Calculated properties

At the HSE06 level, the yttrium indium oxide YIn3O6 (space group No. 206) shows a formation energy of -2.12 eV per atom.